Within PBEsol, ReO3-type tungsten(VI) oxide is found to have an energy per atom referenced to the Im-3 structure of 0.64 meV/atom.